At the HSE06 ΔSCF on r2SCAN+rVV10 geometries level, a surface Ge atom (bonded to Cl and 3 Ge; 2.2 Å below the surface's top heavy atom; one of 9 alike) of Ge(111) slab with every first-layer Ge singly terminated by Cl (remark: a 3p hole stands in for the 3d one) shows a core-level Ge 3d5/2 binding energy (from the vacuum level, calibrated to one measured line) of 36.03 eV and a core-level Ge 3d5/2 binding-energy shift (relative to the substrate's own line) of 0.47 eV.